gas-phase ion-pair formation e⁻ + VH(NHMe)3 → VH(NHMe)2⁻ + NHMe⁺ (rearranged) + e⁻ by r2SCAN-D4//ωB97X-D3(BJ) (remark: not checked against measurements) -> thermodynamic threshold (T = 0 K) 8.87 eV
the reaction RhCl(CO)2* → Rh(CO)2* + Cl* on Si-terminated MnP-type RhSi(011) (axes b < a < c) precovered with 7.6 I per nm², 1.58 nm² cell by optB88-vdW//rev-vdW-DF2 (remark: the same calculation in rev-vdW-DF2 missed its lab check on clean surfaces' barriers; the saddle is mainly another motion than the bond's breaking; it binds differently on the clean surface) -> ΔΔE_TS (covered − clean, each vs. gas phase) 3.09 eV
rupture of the Si-N bond of Si(NHSiH₃)₂(OH)-NHSiH₃ (cluster model of silicon nitride) in aqueous solution by H₂O₂ with its O-O bond kept, extra explicit waters: 3, etchant: 1 M, mechanism: associative, path: alternative to the lowest found by r2SCAN-D4/SMD//B3LYP-D4 (remark: this method missed its lab check; ωB97M-V's Si-N barriers are far below those from measured etch rates) -> free energy of activation ΔG_act (25 °C, max. rise from reactants or any prior minimum) 86.9 kJ/mol
Al1 N1, tungsten substitutional on aluminum, charge -1, spin 2, about Cs symmetry, nucleus: Al with 4 N at 1.85 to 1.91 Å, 3.07 Å from the atom with the most spin by PBEsol on HSE06 geometries (remark: sensitive to the k-mesh; the isotropic part lacks core polarization) -> a_iso(²⁷Al) 9.13 MHz, ²⁷Al anisotropic hyperfine constant b (A∥ = a + 2b) 0.74 MHz